- Al_Ti substitutional defect in amorphous Ti₃₅Al₁₅N₅₀, averaged over the different sites: RPBE on r²SCAN geometries (remark: not checked against measurements; a learned potential made the glass) substitutional formation energy referenced to bulk Al and bulk Ti 1.07 eV
- the gas-phase dissociative ionization e⁻ + La(OMe)3 → La(OMe)2⁺ + OCH3 + 2 e⁻: r²SCAN-D4//ωB97X-D3(BJ) (remark: not checked against measurements) thermochemical threshold at 0 K 9.15 eV
- a-InGaZnO (In:Ga:Zn = 2:2:1), O atom (bonded to 1 In, 2 Ga and 1 Zn; 2.87 Å from the defect) at interstitial H (charge -1; as a hydroxyl; nearest metals Zn at 2.3 Å, Zn at 2.4 Å, Ga at 2.7 Å, Zn at 2.7 Å and Ga at 2.7 Å): LAK on r²SCAN geometries (remark: such values missed their lab check; a learned potential made the glass; the structure isn't a minimum in HSE06; metals trap two of the electrons, and in HSE06 such forms are almost never as stable as charge +1) ¹⁷O quadrupolar coupling constant C_Q 4.17 MHz
- Cl-terminated Ge(100)-(2×1), one Cl per dimer atom, etch step (*Ge)2(*GeCl)GeCl + Cl2(g) → (*Ge)2GeCl2 + *GeCl2 (Cl2 breaking the Ge-Ge dimer bond), 1.28 nm² surface cell: r²SCAN+rVV10 length of the new Ge-Cl bond in the product (shorter of two) 2.22 Å, length of the new Ge-Cl bond in the product (longer of two) 2.22 Å
- In1 Li2 Mg1 (space group Fm3̄m): DFT (PBEsol) (remark: not checked against measurements) Fermi surface area (both spin channels included) 27.0 Å⁻², average carrier speed at the Fermi level 10.1 ×10⁵ m/s, density of states at the Fermi level 0.307 states/(eV atom)
- fluorinated m-HfO₂(1̄11) (18.3 F/nm²), one impact of a neutral 5 eV H atom, incident along the normal, aimed at a point 0.1 Å from the highest Hf atom, on a line that passes 0.54 Å from F 1.8 Å above the top and 0.10 Å from Hf at the top, slab at 0 K, at the moment of the greatest force on the projectile: r²SCAN molecular dynamics (remark: the total energy wasn't well conserved; one trajectory, not a mean) Ek(projectile) 2.24 eV
- SiCl₂CH₃* on Cu(111): optB88-vdW//rev-vdW-DF2 (remark: the same calculation in rev-vdW-DF2 missed its lab check) formation energy with CH₄(g), SiH₄(g), HCl(g) and H₂(g) as reference species -2.26 eV
- F-covered Mo(110) at a coverage of 21.5 F atoms/nm², starting from the clean surface, removal of one surface atom as MoF5(g), 0.84 nm² surface cell: r²SCAN+rVV10 (remark: not checked against measurements; a rebuilt layer, which a real surface needn't reach; an upper bound) lowest-energy removal cost among the sites examined, any ligands taken off the surface 0.88 eV